Calculated properties

Q: What does RPBE give for Zr at the Mo(110)/TaN(0001) coincidence interface with Ta-terminated WC-type TaN (areal solute density 1/1.05 nm⁻², commensurate 15:14 surface cells, θ = 0.4°, ε(TaN) = 1.4%, -0.7%) (remark: the same calculation in r2SCAN missed its lab check; an idealized interface, with no sites tried inside the TaN)?
A: The solute-induced change in the work of separation per solute atom in the Rice-Wang model, solute on the Mo side after fracture (negative = embrittling) is -1.01 eV.

Q: What does r²SCAN give for Ga on Si's site near the interface of amorphous SiO2 on amorphous InGaZnO4 (1.0 Å into the amorphous SiO2 from interface 2, at a site bonded to 4 O) (remark: one site in one model; shallow levels aren't counted)?
A: The charge state stable throughout the band gap of amorphous InGaZnO<sub>4</sub> is -1 e.

Task: estimate the r2SCAN with a full core hole result for an O atom (neighbours In at 2.12 Å (which has 6 O), In at 2.19 Å (5 O), In at 2.27 Å (6 O)) in indium zinc oxide (amorphous, 5 In per 1 Zn) (melt-quench model no. 4, without defects, 1 eV smearing, energy calibration from the experimental ZnO peak position) (remark: such values missed their lab check; a learned potential made the glass).
Answer: O K-edge absorption threshold (taken at a cross-section of 0.25 Mb) 530.79 eV, center of gravity of the O K-edge absorption from 528 to 548 eV 537.84 eV, location of the 1st of 2 maxima in the O K-edge absorption cross-section 532.6 eV and position of the 2nd of 2 oxygen K-edge absorption peaks 538.0 eV

Q: What does LAK on r2SCAN geometries give for an O atom (bonded to 2 In and 2 Zn; 3.81 Å from the defect) at an O vacancy holding one H (charge +1; as H on metal; the missing O was bonded to 1 In and 3 Zn; nearest metals Zn at 2.1 Å, Zn at 2.2 Å, Zn at 2.4 Å, In at 2.4 Å and Zn at 3.1 Å) in amorphous In-Zn oxide (In:Zn = 1:5) (remark: such values missed their lab check; a learned potential made the glass; the sign means little, as η is near 1)?
A: The C_Q(¹⁷O) is -2.12 MHz.

Q: What does rev-vdW-DF2 give for Ru(cymene)(chd) adsorbed on Ru(0001) precovered with 5.7 CO per nm² (1.59 nm² cell, chd: 1,3-cyclohexadiene, cymene: p-cymene)?
A: The closest C(ads)–Ru(surf) contact is 2.27 Å, the longest ruthenium-carbon bond length in the adsorbate is 2.36 Å, the r<sub>max</sub>(C–C), adsorbate-internal bonds is 1.54 Å and the internal C-H bond length of the adsorbate is 1.15 Å.

Task: estimate the HSE06 ΔSCF on r2SCAN+rVV10 geometries result for an O atom (bonded to H and C) of intact adsorbed acetic acid on β-Si<sub>3</sub>N<sub>4</sub> (10-10) surface without adsorbates (surface coverage 0.76 nm⁻²) (remark: its lab check passed, but had no case like this; at best metastable, as a reacted form is lower; a bond of the surface opens).
Answer: binding energy E<sub>b</sub> of the oxygen 1s level with respect to the vacuum level of the surface without adsorbates (calibrated to one measured line) 538.07 eV

Task: estimate the PBEsol on HSE06 geometries result for a carbon–vacancy defect pair (C<sub>O</sub>–V<sub>O</sub>) in ferroelectric orthorhombic hafnia (charge +1, spin 1/2, on the O site with 4 Hf at a mean 2.18 Å and the O site with 4 Hf at a mean 2.18 Å, about C1 symmetry, nucleus: Hf with 6 O at 1.99 to 2.84 Å and 1 C at 2.15 Å, 2.15 Å from the atom with the most spin) (remark: this charge is never the stable one; the electron may be partly the host's own; the isotropic part lacks core polarization).
Answer: Hf-177 isotropic HFCC -10.6 MHz and ¹⁷⁷Hf dipolar HFC A<sub>dip</sub> (A∥ = A<sub>iso</sub> + 2A_dip) -0.82 MHz

Task: estimate the LAK on r2SCAN geometries result for an O atom (bonded to 2 In and 2 Ga; 3.10 Å from the defect) at interstitial H (charge -1; as a hydroxyl; nearest metals Ga at 2.4 Å, Ga at 2.4 Å, Ga at 2.5 Å, In at 2.6 Å and Ga at 3.1 Å) in indium gallium oxide (amorphous, 1 In per 2 Ga) (remark: such values missed their lab check; a learned potential made the glass; metals trap two of the electrons, and in HSE06 such forms are almost never as stable as charge +1; includes a lasting rearrangement of the glass; the sign means little, as η is near 1).
Answer: C_Q(¹⁷O) 3.19 MHz